formula	theory	relative energy (quartz form = 0) [kJ/mol per T]
TON-type SiO2 at 270 K and 1 bar	PBE-D3(BJ)	7.45